Simulation summary

formula, space group, system, functional, result
rhombohedral As1 Sb1 Sc1 Y1, #160, -, HSE06, lowest zone-center optical phonon frequency (negative if imaginary) 131.1 cm^-1
monoclinic C₁₈H₁₀Te₂, #14, -, r2SCAN+D3(BJ), lowest zone-center optical phonon frequency (negative if imaginary) 25.10 cm^-1
H4SnNI3, R3, -, MACE-MPA-0 (machine-learned potential), lowest zone-center optical phonon frequency (negative if imaginary) 34.24 cm^-1
orthorhombic S1 Se2 Sn1 Zn2, #44, -, GGA-PBEsol, lowest zone-center optical phonon frequency (negative if imaginary) -111.8 cm^-1
orthorhombic Co1 Cu3 Ni4, #65, -, PET-OMat-S (machine-learned potential), lowest zone-center optical phonon frequency (negative if imaginary) 125.4 cm^-1
NbRu2Al3, P4/mmm, -, PET-OMat-S (machine-learned potential), lowest zone-center optical phonon frequency (negative if imaginary) 115.2 cm^-1
Ti2PdNiSi4, Pm, -, PET-OMat-S (machine-learned potential), lowest zone-center optical phonon frequency (negative if imaginary) 121.0 cm^-1
Na2Cd2PSb, R3m, -, r²SCAN, lowest zone-center optical phonon frequency (negative if imaginary) 57.55 cm^-1
tetragonal Co4 Hf5 Mn1, #123, -, PET-OMat-S (machine-learned potential), lowest zone-center optical phonon frequency (negative if imaginary) 42.59 cm^-1
rhombohedral Hf1 O10 V1 Zr3, #160, -, SevenNet-0 (machine-learned potential), lowest zone-center optical phonon frequency (negative if imaginary) 73.19 cm^-1
rhombohedral Cd2 Hg2 Mg1 S5, #160, -, PET-OMat-S+D3(BJ) (machine-learned potential), lowest zone-center optical phonon frequency (negative if imaginary) 19.43 cm^-1
monoclinic Si2 Sn3 Y2, #12, -, HSE06, lowest zone-center optical phonon frequency (negative if imaginary) 54.06 cm^-1
CoPt3Ni4, P4/mmm, -, SevenNet-l3i5 (machine-learned potential), lowest zone-center optical phonon frequency (negative if imaginary) 58.04 cm^-1
tetragonal Co2 Fe4 Mn1 Ni1, #139, -, GGA-PBEsol, lowest zone-center optical phonon frequency (negative if imaginary) 96.76 cm^-1
trigonal C2 Mo3 N3 Ta2, #156, -, MACE-MPA-0 (machine-learned potential), lowest zone-center optical phonon frequency (negative if imaginary) 51.77 cm^-1
orthorhombic Rb1 Te1, #55, +2.4% uniaxial strain along [100], GGA-PBEsol, lowest zone-center optical phonon frequency (negative if imaginary) 17.61 cm^-1
tetragonal Co1 Si7 V6, #123, -, GGA-PBEsol, lowest zone-center optical phonon frequency (negative if imaginary) 48.43 cm^-1
cubic Cu3 O4 Sr1, #223, -, SevenNet-l3i5 (machine-learned potential), lowest zone-center optical phonon frequency (negative if imaginary) 140.5 cm^-1
monoclinic La2 O7 Si2, #4, -, SevenNet-0 (machine-learned potential), lowest zone-center optical phonon frequency (negative if imaginary) 36.59 cm^-1
tetragonal Li1 Pt3 Sb4 Sr2, #115, -, PET-OMat-S (machine-learned potential), lowest zone-center optical phonon frequency (negative if imaginary) 20.77 cm^-1
cubic Ag3 Hg1, #221, -, vdW-DF3-opt2, lowest zone-center optical phonon frequency (negative if imaginary) 82.23 cm^-1
orthorhombic Hf3 Ir6 Lu1 Y2, #71, -, MACE-MPA-0 (machine-learned potential), lowest zone-center optical phonon frequency (negative if imaginary) 49.76 cm^-1
rhombohedral Al3 As1 Bi4 In2, #160, -, PET-MAD-S 1.6 (machine-learned potential), lowest zone-center optical phonon frequency (negative if imaginary) 24.82 cm^-1
HfPd2In, P4/mmm, +1.6% biaxial strain in the (001) plane, GGA-PBEsol, lowest zone-center optical phonon frequency (negative if imaginary) 85.51 cm^-1
Mg2SnO4, I-42d, -, GGA-PBEsol, lowest zone-center optical phonon frequency (negative if imaginary) 81.93 cm^-1; mean clamped-ion dielectric constant 3.451; orientationally averaged refractive index in the long-wavelength limit 1.858; birefringence (ne − no) -0.030
orthorhombic Co2 Ni1 Pt1, #47, -, GGA-PBEsol, lowest zone-center optical phonon frequency (negative if imaginary) 121.1 cm^-1
LiLa2AuO2Se2, P-4m2, -, MACE-MPA-0+D3(BJ) (machine-learned potential), lowest zone-center optical phonon frequency (negative if imaginary) 30.70 cm^-1
tetragonal C1 Mo1 O2 Sr1, #123, -, PET-OMAD-S (machine-learned potential), lowest zone-center optical phonon frequency (negative if imaginary) -376.5 cm^-1
PbSrInSbO6, F-43m, -, MACE-MPA-0 (machine-learned potential), lowest zone-center optical phonon frequency (negative if imaginary) -178.7 cm^-1
cubic Co1 Ni1 Ti1 Zn1, #216, -, GGA-PBEsol, lowest zone-center optical phonon frequency (negative if imaginary) 190.8 cm^-1
rhombohedral C1 Cd1 Cr2, #160, -, GGA-PBEsol, lowest zone-center optical phonon frequency (negative if imaginary) 87.03 cm^-1
FeCo4Ni3, Pmm2, -, SevenNet-0 (machine-learned potential), lowest zone-center optical phonon frequency (negative if imaginary) 63.85 cm^-1